Crystal & Space group & System & Theory & Remark & Result \\
\hline
NbMo$_{3}$CN$_{3}$ & P3m1, no. 156 & - & DFT (PBEsol) & without LO-TO splitting & highest Γ-point phonon frequency 688 cm^-1 \\
CsLuScF$_{7}$ & Amm2, no. 38 & - & DFT (PBEsol) & - & bulk modulus K 75 GPa \\
LaNi$_{4}$Si & Cmmm, no. 65 & - & r2SCAN+rVV10 & - & average volume per atom 14.0 Å^3/atom \\
NiAs-type SnCu & P63/mmc & - & HSE06 hybrid DFT & doubtful: it includes the strain energy of another functional's geometry & ΔE$_{f}$ -0.01 eV/atom \\
LuMgNO & P4/mmm & on the lattice of LuFeNO & HSE06 hybrid DFT & - & minimum optical phonon frequency ω$_{min}$ at the Γ point (imaginary modes negative) -108.2 cm^-1 \\
MgLaNi$_{2}$P$_{2}$ & P$\bar{3}$m1, no. 164 & (11$\bar{2}$0)-plane biaxial strain: -1% & DFT (PBEsol) & - & N(E) within ~0.2 eV of E$_{F}$ 0.466 states/eV per atom; E$_{strained}$ − E$_{unstrained}$ 2.158 meV per atom; ⟨σ$_{∥}$⟩ (tension positive) -2.341 GPa \\
Ag$_{2}$AlBS$_{4}$ & I$\bar{4}$, no. 82 & +1.5% biaxial strain parallel to (001), zero out-of-plane strain & r2SCAN meta-GGA & - & static dielectric constant 8.9 \\
zirconium dioxide & Pca2$_{1}$, no. 29 & +3.6% shear, axes [001] and [010] & rigid-ion Morse (force field) & - & E$_{strained}$ − E$_{unstrained}$ 6.538 meV per atom; shear stress τ 5.083 GPa \\
MgHg3S2Te2 & Pm & +1.6% biaxial strain in the (001) plane, other dimensions held & r2SCAN meta-GGA & - & average nearest-neighbour interatomic distance 2.601 Å; minimum first-shell coordination distance d$_{min}$ of Mg 2.442 Å; maximum first-shell Mg–neighbour separation r$_{max}$ 2.442 Å \\
Cd$_{2}$Hg$_{3}$Te$_{5}$ & R3m, no. 160 & (0001)-plane biaxial strain: -2% & DFT (PBEsol) & - & E$_{strained}$ − E$_{unstrained}$ 6.521 meV per atom; ⟨σ$_{∥}$⟩ (tension positive) -1.540 GPa \\
Rh$_{2}$AgGe & P4/mmm, no. 123 & - & PET-OMat-S (machine-learned potential) & - & modulus of rigidity (Hill average) 45.34 GPa; isotropic Young's modulus in the Voigt–Reuss–Hill (VRH) scheme 125.0 GPa; elastic tensor component C$_{11}$ 289.3 GPa; elastic tensor component C$_{12}$ 74.99 GPa; elastic tensor component C$_{13}$ 151.9 GPa; elastic tensor component C$_{33}$ 211.2 GPa \\
Rb2NaScCl6 & Fm-3m & - & HSE06 hybrid DFT & - & average volume per atom 28.5 Å^3/atom \\